Within DFT-r2SCAN, the point defect Ti$_{Nb}$ in hexagonal LiNbTe$_{2}$ [P6$_{3}$/mmc] (1 out of 8) is found to have an energy of substitution of -0.50 eV.
Within DFT-HSE06, the point defect Pb$_{Zr}$ in trigonal ZrNb$_{2}$CN$_{2}$ [P-3m1] (1 out of 4) is found to have an energy of substitution of 7.04 eV.